Simulation summary

Q: What does rev-vdW-DF2 give for the band of the symmetric C-H stretch of CH3 bonded to C (mixed with the antisymmetric C-H stretch of CH2 bonded to C and N; one mode per cell) at the reacting site after the step (O)2Hf(NEtMe)2* + H2O → (O)2Hf(NEtMe)(OH)* + HNEtMe (earlier: Hf(NEtMe)4 binds at O-H and loses NEtMe as HNEtMe, then the grafted group loses NEtMe as HNEtMe to another O-H) on a-SiO2 terminated by OH at an areal density of 4.1 nm⁻² (simulation cell of 1.5 nm²) (remark: not checked against measurements; one small patch, and a learned potential made the glass; the product may have lower forms)?
A: The IR band intensity per simulation cell (electric field along the surface normal) is 16 km/mol.